Simulation summary

- (001)-oriented C54 titanium disilicide surface (Fddd), 17.0 Å thick layer: DFT-PBE DOS near EF (about ±0.2 eV) 0.484 states/eV per atom
- (001)-oriented Sr2AgO4 surface (I4/mmm), 18.7 Å thick layer: vdW-DF (remark: doubtful) DOS near EF (about ±0.2 eV) 0.297 states/eV per atom
- (110)-oriented ordered CdS0.5Se0.5 surface (P4/mmm), 11.1 Å thick layer: DFT-PBEsol (remark: doubtful) DOS near EF (about ±0.2 eV) 0.099 states/eV per atom
- (100)-oriented ordered Ta0.5Nb0.5N surface (Imm2), 5.8 Å thick layer: DFT-r2SCAN DOS near EF (about ±0.2 eV) 0.581 states/eV per atom
- (110)-oriented Mg2ZnPd surface (Fm-3m), 11.4 Å thick layer: rev-vdW-DF2 DOS near EF (about ±0.2 eV) 0.396 states/eV per atom
- tetragonal diplatinum silicide: DFT-PBEsol DOS near EF (about ±0.2 eV) 0.255 states/eV per atom, mean Fermi speed 10.44 10⁵ m/s
- (010)-oriented cerium monosilicide surface (Pnma), 3.8 Å thick layer: DFT-PBEsol DOS near EF (about ±0.2 eV) 3.526 states/eV per atom, spin polarization ratio near the Fermi energy 95.24 %, largest local magnetic moment (spin contribution) 0.879 μB
- (110)-oriented V2CN surface (P4/mmm), 8.3 Å thick layer: DFT (LDA) DOS near EF (about ±0.2 eV) 0.769 states/eV per atom
- WIrO4 (Cmmm): DFT-PBEsol DOS near EF (about ±0.2 eV) 0.270 states/eV per atom
- rutile VO2 (P42/mnm), (100) surface, 11.3 Å film: DFT-PBE DOS near EF (about ±0.2 eV) 0.428 states/eV per atom, spin polarization ratio near the Fermi energy 98.14 %, largest local magnetic moment (spin contribution) 1.263 μB
- (001)-oriented rock-salt zirconium monocarbide surface, 14.0 Å thick layer: WC DOS near EF (about ±0.2 eV) 0.166 states/eV per atom
- LiAg, film with its surfaces parallel to the (110) planes, t ≈ 11 Å, outermost Li atoms replaced with Gd: DFT-PBEsol (remark: doubtful) DOS near EF (about ±0.2 eV) 0.840 states/eV per atom, spin polarization ratio near the Fermi energy -27.42 %